polar orthorhombic (Pca2_1) ZrO₂, Si on 3.12% of cation sites, uncompensated O vacancies on 3.12% of O sites (σ = 0, Zr₃₁SiO₆₂ SQS (one configuration), homogeneous P reversal through Pbcm, O anions traversing the metal planes) was studied in PBEsol (remark: not checked against measurements), where its switching barrier equals 128.1 meV per formula unit, its energy of the reversed state relative to the start, with the dopants left in place equals 16.0 meV per formula unit and its spontaneous polarization (half the charge switched along c) equals 70.3 μC/cm².

polar orthorhombic (Pca21) Hf0.5Zr0.5O2 with Sr on 6.25% of the cation sites and compensating vacancies on 3.12% of the O sites (stress-free, one quasi-random Hf15Zr15Sr2O62 cell, uniform polarization reversal with the polar and spacer layers swapping roles) was studied in r2SCAN+rVV10 (remark: not checked against measurements), where its switching barrier equals 57.1 meV per formula unit, its energy of the reversed state relative to the start, with the dopants left in place equals 54.0 meV per formula unit and its spontaneous polarization (half the charge switched along c) equals 42.5 μC/cm².

polar Pca2₁ ZrO₂ containing Ca on 3.12% of cation sites together with compensating O-site vacancies on 1.56% of O sites (+2% biaxially strained (001) film, disorder represented by a single Zr₃₁CaO₆₃ SQS, concerted polarization flip via Pbcm as the oxygens pass between cations from one side of their plane to the other) was studied in HSE06 on r2SCAN+rVV10 geometries (remark: not checked against measurements), where its switching barrier equals 177.1 meV per formula unit.

Sn-doped polar orthorhombic Hf₀.₅Zr₀.₅O₂ (Pca2₁) with Sn on 18.8% of cation sites (no applied stress, Hf₁₃Zr₁₃Sn₆O₆₄ quasirandom supercell (one configuration), homogeneous reversal via polar-spacer layer interchange) was studied in r2SCAN (remark: not checked against measurements), where its switching barrier equals 9.8 meV per formula unit, its energy of the reversed state relative to the start, with the dopants left in place equals -5.6 meV per formula unit and its spontaneous polarization (half the charge switched along c) equals 39.3 μC/cm².

Within r2SCAN+rVV10, wurtzite Al0.75Sc0.25N with La on 12.5% of the cation sites (stress-free, one quasi-random Al30Sc12La6N48 cell, lowest unconstrained path found for polarization reversal in 48 formula units) (remark: not checked against measurements) is found to have a switching barrier of 42.9 meV per formula unit.

Within LDA, polar Pca2₁ ZrO₂ containing Pb on 6.25% of cation sites together with compensating O-site vacancies on 3.12% of O sites (σ = 0, Zr₃₀Pb₂O₆₂ SQS (one configuration), homogeneous P reversal through Pbcm, O anions traversing the metal planes) (remark: not checked against measurements) is found to have a switching barrier of 115.0 meV per formula unit, an energy of the reversed state relative to the start, with the dopants left in place of 0.1 meV per formula unit and a spontaneous polarization (half the charge switched along c) of 62.7 μC/cm².

wurtzite ZnO with Sr on 4.17% of the cation sites (stress-free, one quasi-random Zn46Sr2O48 cell, lowest unconstrained path found for polarization reversal in 48 formula units) was studied in HSE06 on r2SCAN+rVV10 geometries (remark: not checked against measurements), where its switching barrier equals 48.3 meV per formula unit.

Within r2SCAN, polar Pca2₁ ZrO₂ containing Fe on 12.5% of cation sites together with compensating O-site vacancies on 3.12% of O sites (σ = 0, Zr₂₈Fe₄O₆₂ SQS (one configuration), homogeneous P reversal through Pbcm, O anions traversing the metal planes) (remark: not checked against measurements; includes an atom's hop to another site; an electronic state is unsure) is found to have a switching barrier of 134.1 meV per formula unit, an energy of the reversed state relative to the start, with the dopants left in place of 22.2 meV per formula unit and a spontaneous polarization (half the charge switched along c) of 74.3 μC/cm².

polar Pca2₁ Hf₀.₅Zr₀.₅O₂ containing Gd on 6.25% of cation sites together with compensating O-site vacancies on 1.56% of O sites (ε = 0% (biaxial), (001) film, Hf₁₅Zr₁₅Gd₂O₆₃ SQS supercell, uniform P reversal along the tetragonal-mediated path) was studied in r2SCAN (remark: not checked against measurements), where its switching barrier equals 52.7 meV per formula unit, its energy of the reversed state relative to the start, with the dopants left in place equals 21.2 meV per formula unit and its spontaneous polarization (half the charge switched along c) equals 46.7 μC/cm².

Within PBEsol, polar Pca2₁ Hf₀.₅Zr₀.₅O₂ containing Zn on 3.12% of cation sites together with compensating O-site vacancies on 1.56% of O sites (no applied stress, Zr₁₆Hf₁₅ZnO₆₃ quasirandom supercell (one configuration), homogeneous reversal via polar-spacer layer interchange) (remark: not checked against measurements; another path to the same state is lower) is found to have a switching barrier of 100.4 meV per formula unit.

Within HSE06 on r2SCAN+rVV10 geometries, polar Pca2₁ HfO₂ containing Sr on 3.12% of cation sites together with compensating O-site vacancies on 1.56% of O sites (ε = -3% (biaxial), (001) film, Hf₃₁SrO₆₃ SQS supercell, uniform P reversal, spacer and polar layers trading places) (remark: not checked against measurements) is found to have a switching barrier of 82.4 meV per formula unit.

Within r2SCAN, Pca2₁ HfO₂ with Lu on 6.25% and Nb on 6.25% of the cation sites (fully relaxed, one Hf₂₈Lu₂Nb₂O₆₄ SQS, uniform switching through the tetragonal P4_2/nmc structure) (remark: not checked against measurements) is found to have a switching barrier of 69.3 meV per formula unit, an energy of the reversed state relative to the start, with the dopants left in place of -2.3 meV per formula unit and a spontaneous polarization (half the charge switched along c) of 52.1 μC/cm².

Pca2₁ HfO₂ with Gd on 3.12% and Ta on 3.12% of the cation sites (fully relaxed, one Hf₃₀GdTaO₆₄ SQS, uniform switching through the tetragonal P4_2/nmc structure) was studied in HSE06 on r2SCAN+rVV10 geometries (remark: not checked against measurements), where its switching barrier equals 71.1 meV per formula unit.

Within r2SCAN, wurtzite GaN with Y on 25% of the cation sites (stress-free, one quasi-random Ga36Y12N48 cell, lowest unconstrained path found for polarization reversal in 48 formula units) (remark: not checked against measurements) is found to have a switching barrier of 80.4 meV per formula unit.

Within r2SCAN+rVV10, Hf₀.₅Zr₀.₅O₂ doped with 12.5% Mo (cation-site basis) in the polar orthorhombic Pca2_1 phase, with 6.25% cation vacancies (cation-site basis) as charge compensation (zero pressure, single Zr₁₄Hf₁₂Mo₄O₆₄ SQS realization, lowest switching path found with all atoms free to move independently, 32 f.u.) (remark: not checked against measurements) is found to have a switching barrier of 27.5 meV per formula unit.

ZnO (wurtzite), In content 4.17% of cation sites, compensating cation vacancies 2.08% of cation sites (zero pressure, single Zn₄₅In₂O₄₈ SQS realization, lowest switching path found with all atoms free to move independently, 48 f.u.) was studied in PBEsol (remark: not checked against measurements), where its switching barrier equals 46.5 meV per formula unit.